We ran r²SCAN on AgIrS2 [P63/mmc] and found that its field gradient Vzz (Ag) is -23.1 ×10²¹ V/m², its field gradient's asymmetry (Ag) is 0.00, its field gradient Vzz (S) is 0.46 ×10²¹ V/m², its field gradient's asymmetry (S) is 0.00, its quadrupole coupling size (S) is 0.779 MHz and its highest NQR line (S) is 0.389 MHz.

We ran r²SCAN on ScHfRhGa [P4mm] and found that its absorption of a small sphere in water (400 to 700 nm) is 15 μm²/μm³ and its absorption of a small sphere in water (700 to 1350 nm) is 5.1 μm²/μm³.